Simulation summary

| Formula | Symmetry | Theory | Energy of formation [eV/atom] |
|---|---|---|---|
| CoAlO₂(OH)₂ | Pmn2₁ | r2SCAN+rVV10 | -1.90 |
| TiSb2 | I4/mcm | DFT (r2SCAN) | -0.42 |
| NaTiO(AsO₄) | P2₁/c | DFT (r2SCAN) | -2.32 |
| NaCoFeO₄ | Pc | r2SCAN+U | -1.43 |
| Cs₂ZrI₆ | Fm-3m | r2SCAN+rVV10 | -1.47 |
| Zr₇B₁₀S₂ | P-6m2 | DFT (PBE) | -1.13 |
| PaRhAs | P6₃/mmc | DFT (r2SCAN) | -1.04 |
| Ho₂ScInO₆ | C2/m | optB86b-vdW | -3.23 |
| Tl₂PaUO₆ | Fm-3m | r2SCAN+U | -2.89 |
| (CO₂)(Br₂) | C2/m | r2SCAN+rVV10 | -0.75 |
| NaCuFe₂S₄ | Pc | DFT (r2SCAN) | -0.70 |
| HgTl2O | R-3m | HSE06+D3 | -0.33 |